Relaxed structures from a DFT study of an O vacancy near the interface of Al2O3 on Ge(001)

They can include metastable forms and reference structures, such as a clean host or a free molecule. Learned potentials proposed many of the starting structures, and made any amorphous part.

A periodic cell (Al52Ge96H4O89, charge +1, net moment 1 μB), relaxed in r2SCAN:
241
Lattice="11.3521 0 0 0 11.3521 0 0.9681 0.4424 29.8057" pbc="T T T"
O 8.515 8.783 0.086
Ge 4.424 4.25 0.446
Ge 5.031 10.585 0.432
Ge 2.085 1.974 0.497
Ge 7.495 1.423 0.718
Ge 10.601 4.894 0.728
Ge 1.087 6.552 0.805
Ge 7.464 7.462 0.833
Ge 9.889 9.731 0.878
Ge 3.362 0.337 1.891
Ge 0.302 3.039 1.895
Ge 5.983 2.954 1.91
Ge 3.093 5.747 1.941
Ge 5.834 8.81 1.986
Ge 8.855 5.87 2.097
Ge 0.246 8.481 2.069
Ge 8.78 0.064 2.217
Ge 1.757 10.138 3.215
Ge 4.466 7.266 3.333
Ge 10.292 1.569 3.387
Ge 1.764 4.311 3.448
Ge 7.343 4.426 3.367
Ge 4.642 1.614 3.498
Ge 10.192 7.243 3.622
Ge 7.335 10.003 3.557
Ge 0.365 0.148 4.777
Ge 8.803 2.988 4.779
Ge 5.932 5.865 4.779
Ge 3.079 8.696 4.761
Ge 5.981 0.143 4.913
Ge 3.159 2.955 4.902
Ge 0.318 5.751 4.864
Ge 8.77 8.648 4.983
Ge 1.693 7.254 6.237
Ge 4.511 10.067 6.245
Ge 1.732 1.53 6.289
Ge 7.416 1.58 6.275
Ge 4.551 4.441 6.251
Ge 10.215 4.368 6.256
Ge 7.337 7.204 6.311
Ge 10.25 10.118 6.251
Ge 3.133 0.113 7.702
Ge 8.834 0.163 7.691
Ge 0.276 2.957 7.675
Ge 5.967 3.008 7.664
Ge 3.121 5.843 7.666
Ge 8.793 5.779 7.68
Ge 0.265 8.654 7.667
Ge 5.92 8.66 7.68
Ge 4.557 1.569 9.096
Ge 10.231 1.567 9.128
Ge 1.695 4.403 9.088
Ge 7.385 4.384 9.111
Ge 4.519 7.247 9.102
Ge 10.19 7.222 9.1
Ge 1.692 10.056 9.084
Ge 7.37 10.079 9.081
Ge 5.996 0.172 10.524
Ge 3.097 2.959 10.516
Ge 8.778 2.955 10.532
Ge 5.967 5.84 10.482
Ge 11.625 5.813 10.528
Ge 3.079 8.641 10.503
Ge 8.749 8.63 10.515
Ge 11.661 11.486 10.501
Ge 4.548 4.419 11.859
Ge 10.194 4.369 11.931
Ge 4.501 10.092 11.851
Ge 10.198 10.085 11.854
Ge 1.69 1.526 11.985
Ge 7.413 1.555 12.019
Ge 7.318 7.228 11.986
Ge 1.666 7.264 11.968
Ge 5.932 3.046 13.328
Ge 3.148 5.816 13.288
Ge 5.847 8.721 13.325
Ge 11.56 8.731 13.337
Ge 11.54 2.891 13.383
Ge 8.767 5.759 13.356
Ge 3.154 11.441 13.379
Ge 8.89 11.431 13.388
Ge 1.726 4.333 14.618
Ge 4.668 1.486 14.741
Ge 10.129 7.295 14.717
Ge 7.304 10.108 14.711
Ge 4.462 7.269 14.783
Ge 1.639 10.102 14.84
Ge 7.455 4.258 14.85
Ge 10.244 1.471 14.996
Ge 11.679 5.852 15.878
Ge 6.229 6.04 15.938
Ge 2.982 2.724 15.995
Ge 6.497 0.591 16.063
Ge 8.472 8.518 16.1
Ge 8.298 2.351 16.21
Ge 2.667 8.352 16.209
Ge 0.61 0.341 16.504
O 7.431 7.151 16.754
O 1.409 7.03 16.894
O 1.725 1.811 17.053
H 10.999 5.139 17.064
H 6.042 0.439 17.519
O 6.276 3.361 17.511
O 3.416 3.54 17.531
O 8.988 9.345 17.526
O 5.446 5.959 17.576
O 5.808 9.069 17.608
O 2.925 9.188 17.711
O 8.765 2.446 17.958
O 11.627 10.909 18.019
Al 4.969 4.294 18.125
Al 6.21 7.507 18.337
Al 1.862 3.106 18.577
Al 1.055 6.611 18.642
Al 4.409 9.262 18.596
Al 7.048 2.52 18.897
O 1.857 5.05 18.889
O 11.47 3.009 19.028
O 5.796 1.328 19.153
Al 8.485 9.289 19.185
Al 11.715 9.821 19.385
Al 9.884 2.162 19.528
O 10.858 6.062 19.475
O 4.801 7.816 19.537
O 7.576 7.754 19.498
O 0.929 8.132 19.484
O 4.55 4.673 19.751
O 4.369 10.5 19.866
O 10.094 9.155 19.976
O 7.622 10.57 20
O 8.192 1.738 20.143
O 7.009 3.827 20.124
Al 5.98 11.326 20.146
O 2.581 2.912 20.201
Al 11.248 4.44 20.191
Al 2.906 4.789 20.401
O 10.276 0.599 20.546
Al 10.594 7.518 20.51
O 9.796 3.621 20.724
O 1.375 10.683 20.678
Al 5.754 4.511 21.145
Al 3.11 10.514 21.116
O 3.145 6.419 21.228
Al 7.319 7.343 21.24
Al 8.477 0.322 21.297
Al 4.6 7.543 21.285
Al 8.199 3.168 21.377
O 1.196 4.818 21.367
O 5.928 6.261 21.414
O 9.036 7.121 21.65
Al 11.599 0.393 21.662
Al 2.631 2.367 21.892
O 6.25 11.597 21.903
O 3.439 0.686 22.042
O 11.477 7.288 22.047
O 6.298 8.607 21.95
O 3.527 9.008 22.001
O 4.479 3.595 22.057
Al 1.648 6.363 22.157
O 0.91 1.867 22.312
O 8.603 1.722 22.468
O 7.304 4.259 22.484
O 8.498 10.353 22.648
Al 4.942 0.644 23.032
Al 10.023 7.085 23.126
Al 6.784 9.843 23.1
O 11.274 10.849 23.162
O 2.52 3.188 23.52
Al 4.218 3.549 23.799
O 2.041 6.323 23.797
Al 3.888 9.109 23.754
O 5.149 10.412 23.815
Al 9.74 10.251 23.973
Al 0.837 2.646 24.07
Al 8.813 1.807 24.168
O 4.846 1.914 24.244
Al 7.052 4.344 24.167
O 10.01 8.469 24.2
O 10.418 5.764 24.254
O 4.538 7.642 24.315
O 10.246 2.84 24.377
O 5.322 4.815 24.52
O 2.601 10.011 24.629
Al 1.047 10.891 24.575
O 7.345 2.641 24.708
Al 12.15 5.856 24.812
O 7.16 9.146 24.818
O 9.019 11.587 24.973
O 1.28 1.208 25.075
O 12.126 4.158 25.226
Al 7.736 7.503 25.334
Al 9.955 4.338 25.373
Al 4.917 6.391 25.419
O 8.137 4.704 25.606
O 11.231 10.061 25.61
Al 5.181 1.506 26
Al 10.743 8.275 25.985
O 6.572 0.398 26.175
O 12.029 6.991 26.153
Al 6.44 9.992 26.277
O 3.733 0.592 26.385
Al 7.304 3.237 26.445
O 6.395 6.898 26.409
O 9.079 7.672 26.449
Al 3.261 10.154 26.364
O 2.76 3.095 26.628
O 3.803 5.891 26.701
Al 8.395 11.707 26.738
Al 2.138 1.437 26.767
O 5.609 3.026 26.813
O 2.785 8.501 26.944
O 4.893 9.61 26.94
Al 0.902 3.813 27.003
O 8.459 2.149 27.094
O 10.413 4.008 27.061
O 1.728 10.966 27.237
Al 2.173 6.832 27.268
O 7.932 9.986 27.322
O 11.957 2.154 27.548
Al 11.292 10.587 27.456
Al 3.511 4.334 27.567
O 10.004 11.751 27.552
O 10.746 8.924 27.699
Al 10.147 2.258 27.828
O 1.8 5.086 27.834
Al 9.005 8.704 27.981
Al 6.437 6.824 28.237
Al 3.9 8.609 28.426
O 6.281 5.181 28.83
O 8.019 7.473 28.9
H 5.565 10.539 28.882
O 2.679 1.355 28.96
O 2.565 7.327 28.966
O 5.274 7.775 29.022
Al 2.162 11.044 29.01
H 10.989 5.079 29.156
O 3.98 3.784 29.339
O 11.79 10.835 29.32
O 9.689 2.567 29.515
O 3.318 9.91 29.454
O 7.339 0.751 29.686

A periodic cell (Al52Ge96H4O89), relaxed in r2SCAN:
241
Lattice="11.3521 0 0 0 11.3521 0 0.9681 0.4424 29.8057" pbc="T T T"
O 8.596 8.879 0.134
Ge 4.596 4.288 0.309
Ge 2.261 2.042 0.438
Ge 5.152 10.615 0.466
Ge 7.586 1.436 0.742
Ge 10.708 4.909 0.728
Ge 1.211 6.542 0.802
Ge 7.557 7.493 0.873
Ge 9.993 9.776 1.04
Ge 0.401 3.009 1.824
Ge 3.425 0.356 1.858
Ge 6.061 2.984 1.878
Ge 3.22 5.72 1.908
Ge 5.91 8.827 2.013
Ge 8.948 5.871 2.087
Ge 0.371 8.466 2.102
Ge 8.836 0.11 2.303
Ge 1.849 10.162 3.24
Ge 4.536 7.267 3.336
Ge 10.389 1.618 3.406
Ge 1.838 4.297 3.407
Ge 7.416 4.443 3.354
Ge 4.704 1.638 3.474
Ge 10.268 7.245 3.63
Ge 7.386 10.02 3.6
Ge 0.423 0.154 4.78
Ge 8.848 2.995 4.773
Ge 5.993 5.864 4.773
Ge 3.123 8.675 4.758
Ge 6.012 0.163 4.924
Ge 3.212 2.959 4.889
Ge 0.387 5.74 4.854
Ge 8.835 8.652 4.994
Ge 4.597 4.449 6.244
Ge 1.744 7.252 6.242
Ge 4.543 10.066 6.245
Ge 1.782 1.541 6.296
Ge 7.463 1.599 6.278
Ge 10.257 4.376 6.253
Ge 7.384 7.21 6.314
Ge 10.305 10.136 6.26
Ge 8.859 0.161 7.685
Ge 0.306 2.959 7.677
Ge 5.988 3.006 7.655
Ge 3.147 5.825 7.657
Ge 8.83 5.782 7.684
Ge 0.296 8.643 7.653
Ge 5.953 8.662 7.681
Ge 3.165 11.463 7.71
Ge 4.582 1.58 9.101
Ge 10.25 1.567 9.129
Ge 1.72 4.41 9.094
Ge 7.396 4.389 9.107
Ge 4.534 7.242 9.094
Ge 10.22 7.234 9.102
Ge 1.704 10.055 9.081
Ge 7.397 10.088 9.086
Ge 6.002 0.169 10.518
Ge 3.092 2.942 10.51
Ge 8.781 2.956 10.527
Ge 5.969 5.835 10.482
Ge 11.627 5.806 10.524
Ge 3.083 8.634 10.496
Ge 8.754 8.62 10.506
Ge 11.668 11.48 10.506
Ge 4.495 10.1 11.841
Ge 4.54 4.408 11.858
Ge 10.184 4.376 11.933
Ge 10.193 10.083 11.857
Ge 1.689 1.53 11.996
Ge 7.41 1.556 12.019
Ge 7.314 7.237 11.981
Ge 1.658 7.261 11.967
Ge 5.915 3.033 13.337
Ge 8.729 5.748 13.345
Ge 3.131 5.806 13.286
Ge 5.817 8.711 13.299
Ge 11.546 8.723 13.345
Ge 11.499 2.871 13.373
Ge 3.127 11.42 13.373
Ge 8.875 11.43 13.39
Ge 1.673 4.328 14.597
Ge 4.63 1.474 14.747
Ge 10.083 7.286 14.704
Ge 7.266 10.11 14.686
Ge 4.413 7.301 14.773
Ge 7.431 4.258 14.868
Ge 1.63 10.094 14.856
Ge 10.198 1.484 15.021
Ge 11.578 5.797 15.857
Ge 6.166 6.051 15.898
Ge 2.9 2.695 15.96
Ge 6.464 0.586 16.058
Ge 8.422 8.516 16.079
Ge 2.579 8.308 16.227
Ge 8.248 2.353 16.254
Ge 0.547 0.306 16.497
O 7.355 7.163 16.753
O 1.271 6.99 16.901
H 10.893 5.063 17.029
O 1.686 1.768 17.072
O 3.323 3.545 17.505
O 5.347 5.985 17.54
O 8.91 9.357 17.517
H 6.015 11.596 17.464
O 6.239 3.431 17.624
O 5.704 9.078 17.597
O 2.815 9.101 17.771
O 8.692 2.461 18.009
O 11.571 10.877 18.024
Al 4.854 4.325 18.059
Al 6.146 7.521 18.287
Al 1.798 3.05 18.543
Al 0.93 6.603 18.614
Al 4.321 9.238 18.602
O 1.707 5.024 18.902
Al 6.97 2.579 19.005
O 11.417 2.967 18.996
Al 8.403 9.322 19.169
O 5.676 1.451 19.307
O 10.748 6.055 19.445
Al 11.642 9.788 19.374
Al 9.812 2.169 19.517
O 7.492 7.784 19.473
O 0.834 8.093 19.527
O 4.758 7.808 19.557
O 4.398 4.705 19.686
O 4.3 10.499 19.858
O 10.007 9.151 19.974
O 7.543 10.615 19.983
Al 11.221 4.44 20.116
Al 5.896 11.362 20.143
O 8.131 1.798 20.202
O 2.496 2.922 20.213
O 6.967 3.878 20.311
Al 2.76 4.804 20.383
O 10.19 0.598 20.526
Al 10.491 7.502 20.489
O 9.801 3.615 20.701
O 1.299 10.66 20.674
Al 5.554 4.561 21.013
Al 3.035 10.491 21.097
O 3.074 6.407 21.244
Al 7.252 7.325 21.19
Al 8.416 0.364 21.298
Al 4.535 7.534 21.294
O 1.102 4.852 21.371
O 5.864 6.238 21.435
Al 8.249 3.262 21.475
O 8.959 7.008 21.549
Al 11.496 0.355 21.64
Al 2.511 2.309 21.869
O 6.161 11.55 21.929
O 3.351 0.668 22.027
O 6.273 8.576 21.987
O 3.458 8.988 21.99
O 4.522 3.609 22.063
O 11.356 7.308 22.074
Al 1.555 6.399 22.154
O 0.818 1.819 22.321
O 8.548 1.74 22.51
O 8.413 10.409 22.639
O 7.859 4.473 22.713
Al 4.839 0.632 23.026
Al 9.891 6.937 23.054
Al 6.693 9.914 23.057
O 11.139 10.78 23.1
O 2.495 3.141 23.474
Al 3.825 9.07 23.745
Al 4.202 3.552 23.77
O 1.945 6.413 23.798
O 5.029 10.409 23.808
O 9.183 8.221 24.022
Al 9.615 10.125 23.975
Al 0.794 2.582 24.073
Al 8.789 1.766 24.205
O 4.816 1.916 24.229
Al 7.112 4.256 24.196
O 10.384 5.772 24.319
O 4.553 7.615 24.257
O 10.227 2.795 24.439
O 5.398 4.803 24.462
Al 0.921 10.747 24.509
O 2.506 9.925 24.628
O 7.301 2.581 24.788
Al 12.125 5.841 24.842
O 7.074 9.349 24.866
O 1.195 1.077 25.038
O 9.004 11.549 25.023
O 12.152 4.126 25.186
O 11.07 9.655 25.249
Al 9.932 4.309 25.4
Al 5.077 6.415 25.356
Al 8.001 7.932 25.391
O 8.127 4.668 25.666
Al 5.11 1.52 25.98
O 6.651 6.985 26.221
O 3.698 0.521 26.298
O 6.531 0.487 26.305
O 12.104 6.867 26.286
Al 10.998 8.244 26.318
Al 3.213 10.09 26.342
Al 6.397 10.089 26.365
O 2.828 3.01 26.469
Al 7.256 3.266 26.522
O 4.005 5.831 26.637
O 9.286 7.811 26.57
Al 2.134 1.381 26.686
Al 8.395 0.403 26.784
O 5.491 3.1 26.794
O 2.815 8.418 26.9
O 4.858 9.618 26.936
Al 1.011 3.789 26.965
O 8.457 2.201 27.146
O 10.495 4.027 27.066
Al 2.373 6.691 27.277
O 7.952 10.021 27.343
O 1.706 10.939 27.276
Al 3.804 4.16 27.389
O 12.001 2.13 27.506
O 10.014 0.455 27.589
Al 10.178 2.342 27.843
O 2.019 4.971 27.768
O 10.902 9.125 27.838
Al 11.362 10.803 27.845
Al 6.643 6.829 28.113
Al 9.106 8.858 28.107
Al 3.984 8.577 28.372
O 6.494 5.16 28.654
O 5.408 7.735 28.826
O 2.837 1.402 28.879
O 2.716 7.265 28.95
O 8.143 7.541 28.904
H 5.667 10.526 28.935
H 11.141 5.173 29.122
Al 2.325 11.108 29.069
O 4.195 3.789 29.203
O 3.39 9.867 29.401
O 9.779 2.598 29.535
O 11.94 11.035 29.527
O 7.474 0.746 29.656

A periodic cell (Al52Ge96H4O89, charge +2), relaxed in r2SCAN:
241
Lattice="11.3521 0 0 0 11.3521 0 0.9681 0.4424 29.8057" pbc="T T T"
O 8.564 8.848 0.14
Ge 4.538 4.257 0.359
Ge 2.187 1.98 0.467
Ge 5.099 10.587 0.462
Ge 7.556 1.419 0.734
Ge 10.678 4.895 0.713
Ge 1.183 6.523 0.799
Ge 7.524 7.466 0.86
Ge 9.959 9.749 1.018
Ge 3.421 0.349 1.902
Ge 0.377 3.031 1.866
Ge 6.05 2.971 1.894
Ge 3.186 5.719 1.925
Ge 5.889 8.812 2.01
Ge 8.931 5.867 2.09
Ge 0.344 8.451 2.085
Ge 8.812 0.088 2.284
Ge 1.815 10.147 3.226
Ge 4.514 7.26 3.338
Ge 10.356 1.595 3.398
Ge 1.826 4.301 3.434
Ge 7.403 4.434 3.361
Ge 4.698 1.637 3.496
Ge 10.254 7.236 3.628
Ge 7.368 10.006 3.592
Ge 0.41 0.153 4.782
Ge 8.852 3.002 4.785
Ge 5.982 5.867 4.778
Ge 3.124 8.694 4.766
Ge 6.011 0.156 4.928
Ge 3.204 2.957 4.905
Ge 0.375 5.742 4.862
Ge 8.82 8.643 4.989
Ge 4.588 4.45 6.249
Ge 1.729 7.257 6.239
Ge 1.772 1.535 6.294
Ge 7.455 1.592 6.277
Ge 10.258 4.377 6.263
Ge 7.375 7.207 6.314
Ge 4.541 10.073 6.253
Ge 10.287 10.126 6.252
Ge 3.159 0.115 7.709
Ge 8.862 0.167 7.692
Ge 0.307 2.957 7.678
Ge 5.995 3.015 7.662
Ge 3.151 5.846 7.666
Ge 8.826 5.784 7.682
Ge 0.293 8.656 7.666
Ge 5.951 8.663 7.68
Ge 4.577 1.579 9.095
Ge 10.252 1.573 9.129
Ge 1.717 4.41 9.088
Ge 7.406 4.393 9.108
Ge 10.21 7.233 9.102
Ge 4.54 7.254 9.101
Ge 1.709 10.06 9.084
Ge 7.391 10.087 9.081
Ge 6.009 0.18 10.519
Ge 3.109 2.962 10.517
Ge 8.789 2.961 10.527
Ge 5.981 5.844 10.48
Ge 11.636 5.816 10.524
Ge 3.09 8.644 10.5
Ge 8.761 8.637 10.517
Ge 11.673 11.487 10.501
Ge 4.503 10.105 11.841
Ge 4.558 4.423 11.856
Ge 10.193 4.379 11.926
Ge 10.203 10.096 11.856
Ge 1.692 1.532 11.985
Ge 7.419 1.565 12.014
Ge 7.318 7.238 11.985
Ge 1.668 7.27 11.961
Ge 5.933 3.047 13.328
Ge 3.148 5.821 13.276
Ge 5.842 8.738 13.315
Ge 11.557 8.734 13.332
Ge 11.523 2.892 13.376
Ge 8.76 5.766 13.355
Ge 3.152 11.443 13.377
Ge 8.889 11.446 13.385
Ge 1.708 4.342 14.591
Ge 4.655 1.494 14.744
Ge 10.112 7.309 14.713
Ge 7.294 10.129 14.699
Ge 4.44 7.294 14.764
Ge 1.624 10.112 14.832
Ge 7.441 4.272 14.855
Ge 10.212 1.491 15.005
Ge 11.654 5.851 15.853
Ge 6.2 6.065 15.912
Ge 2.939 2.722 15.965
Ge 6.492 0.612 16.064
Ge 8.449 8.539 16.094
Ge 8.273 2.38 16.246
Ge 2.64 8.363 16.206
Ge 0.573 0.338 16.49
O 7.389 7.179 16.747
O 1.375 7.035 16.876
O 1.708 1.796 17.041
H 10.974 5.124 17.031
H 6.046 0.342 17.49
O 3.357 3.555 17.504
O 5.381 5.994 17.541
O 8.93 9.389 17.521
O 6.265 3.434 17.599
O 5.726 9.088 17.577
O 2.858 9.168 17.732
O 8.72 2.478 17.988
O 11.589 10.899 18.002
Al 4.89 4.332 18.069
Al 6.159 7.538 18.298
Al 1.821 3.082 18.547
Al 0.989 6.632 18.607
Al 4.351 9.27 18.597
O 1.756 5.048 18.879
Al 6.993 2.583 18.993
O 11.437 2.994 18.981
Al 8.422 9.337 19.177
O 5.705 1.439 19.266
O 10.793 6.08 19.423
Al 11.656 9.815 19.366
Al 9.838 2.18 19.514
O 4.766 7.826 19.54
O 7.508 7.801 19.47
O 0.872 8.128 19.496
O 4.426 4.71 19.689
O 4.314 10.515 19.859
O 10.03 9.162 19.967
O 7.553 10.625 19.988
Al 11.23 4.461 20.11
O 8.155 1.802 20.182
O 2.512 2.934 20.209
Al 5.908 11.376 20.154
O 6.978 3.876 20.292
Al 2.787 4.816 20.384
O 10.21 0.6 20.512
Al 10.514 7.513 20.483
O 9.812 3.631 20.69
O 1.311 10.674 20.666
Al 5.581 4.567 21.023
Al 3.045 10.498 21.097
O 3.092 6.419 21.24
Al 7.27 7.335 21.19
Al 8.436 0.368 21.289
Al 4.553 7.547 21.284
O 1.121 4.864 21.352
O 5.882 6.25 21.418
Al 8.26 3.266 21.463
O 8.979 7.013 21.537
Al 11.503 0.351 21.642
Al 2.504 2.31 21.865
O 6.157 11.565 21.934
O 3.35 0.674 22.027
O 6.274 8.583 21.978
O 3.468 8.992 21.984
O 4.54 3.619 22.067
O 11.375 7.314 22.067
Al 1.574 6.404 22.154
O 0.812 1.821 22.317
O 8.563 1.745 22.494
O 8.412 10.41 22.633
O 7.834 4.471 22.696
Al 4.833 0.637 23.034
Al 9.905 6.939 23.049
Al 6.691 9.919 23.054
O 11.137 10.764 23.095
O 2.49 3.144 23.468
Al 3.828 9.063 23.74
Al 4.197 3.553 23.768
O 1.953 6.395 23.801
O 5.027 10.409 23.811
O 9.177 8.212 24.021
Al 9.607 10.115 23.971
Al 0.787 2.578 24.067
Al 8.785 1.759 24.194
O 4.795 1.914 24.245
Al 7.102 4.25 24.186
O 10.386 5.764 24.313
O 4.547 7.614 24.279
O 10.22 2.789 24.439
O 5.391 4.796 24.474
Al 0.915 10.725 24.503
O 2.501 9.904 24.628
O 7.289 2.569 24.77
Al 12.127 5.824 24.839
O 7.061 9.332 24.863
O 1.185 1.062 25.025
O 8.992 11.539 25.015
O 12.151 4.111 25.196
O 11.062 9.647 25.261
Al 9.924 4.302 25.402
Al 5.06 6.401 25.369
Al 7.983 7.912 25.388
O 8.115 4.654 25.662
Al 5.081 1.505 25.992
O 6.628 6.974 26.247
O 3.675 0.498 26.311
O 6.51 0.472 26.302
O 12.099 6.844 26.29
Al 10.983 8.218 26.313
Al 3.202 10.063 26.338
Al 6.375 10.072 26.357
O 2.814 2.98 26.496
Al 7.24 3.238 26.499
O 9.269 7.783 26.565
Al 2.102 1.353 26.658
O 3.996 5.807 26.662
O 5.476 3.084 26.819
Al 8.373 11.737 26.768
O 2.805 8.397 26.92
Al 1.001 3.767 26.973
O 4.844 9.608 26.96
O 8.436 2.183 27.142
O 10.484 4.01 27.072
Al 2.363 6.666 27.283
O 7.929 10.002 27.343
O 1.68 10.91 27.269
Al 3.79 4.129 27.412
O 11.982 2.102 27.504
O 9.984 0.435 27.59
Al 10.156 2.321 27.834
O 2.01 4.943 27.795
O 10.875 9.094 27.841
Al 11.328 10.774 27.817
Al 6.595 6.817 28.132
Al 9.079 8.828 28.089
Al 3.967 8.566 28.388
O 6.41 5.159 28.715
O 2.796 1.352 28.923
O 8.121 7.508 28.904
O 5.394 7.748 28.875
H 5.596 10.535 28.927
O 2.705 7.237 28.961
Al 2.28 11.057 29.047
H 11.104 5.121 29.116
O 4.14 3.718 29.288
O 3.354 9.839 29.436
O 9.75 2.576 29.533
O 11.899 11.001 29.512
O 7.41 0.739 29.686
